{"compound": "ordered Ga0.5In0.5As", "space_group": "No. 166", "method": "r²SCAN", "electronic density of states near the Fermi level (within about 0.2 eV) [states/eV per atom]": 0.541, "average vF [10⁵ m/s]": 7.709}
{"compound": "fcc lanthanum", "method": "WC", "electronic density of states near the Fermi level (within about 0.2 eV) [states/eV per atom]": 1.703, "average vF [10⁵ m/s]": 4.671}
{"compound": "C15 ZrMo2", "space_group": "Fd-3m", "system": "+2.4% biaxial strain in the (001) plane, other dimensions held", "method": "RPBE", "electronic density of states near the Fermi level (within about 0.2 eV) [states/eV per atom]": 0.572}
{"compound": "mercury", "space_group": "No. 191", "method": "r²SCAN", "electronic density of states near the Fermi level (within about 0.2 eV) [states/eV per atom]": 0.161, "average vF [10⁵ m/s]": 11.20}